First-principles data

Formula & Case & Theory & Remark & Work of separation for cleavage within the TiSi2, with its interfacial layer left attached [J/m²] \\
\hline
coincidence interface of C54 TiSi2(001) with Ta-terminated WC-type TaN(0001) & 7:19 surface cell match, 4.2° rotation, TaN strained by -1.2% and -1.8%, a < b < c setting & RPBE & not checked against measurements; an idealized interface; its electronic or magnetic state is unsure & 2.50 \\
coincidence interface of C54 TiSi2(001) with Ti-terminated TiN(111) & 7:19 surface cell match, 4.2° rotation, TiN strained by -3.1% and -3.6%, a < b < c setting & RPBE & not checked against measurements; an idealized interface; the partner is strained, as a thick film wouldn't be; the interface was relaxed in a higher electronic state; its electronic or magnetic state is unsure & 2.55 \\
the coherent interface of C54 TiSi2(001) with O-terminated α-quartz SiO2(0001) & matched at 1:1 surface cells, rotated by 0.1°, SiO2 strained by -2.9% and -3.4%, with a the shortest axis and c the longest & r2SCAN+rVV10 & not checked against measurements; an idealized interface; the partner is strained, as a thick film wouldn't be; the bare oxygen-rich face may have a lower form & 3.67 \\
the coherent interface of C54 TiSi2(001) with Al-terminated α-Al2O3(0001) & matched at 1:1 surface cells, rotated by 0.1°, Al2O3 strained by 0.4% and -0.2%, with a the shortest axis and c the longest & DFT (PBEsol) & not checked against measurements; an idealized interface; a lower structure may exist; the interface was relaxed in a higher electronic state; its electronic or magnetic state is unsure & 2.60 \\
the coincidence interface of C54 TiSi2(001) with Ru(0001) & matched at 1:3 surface cells, rotated by 29.9°, Ru strained by 2% and 1.4%, with a the shortest axis and c the longest & r2SCAN+rVV10 & not checked against measurements; an idealized interface & 3.94 \\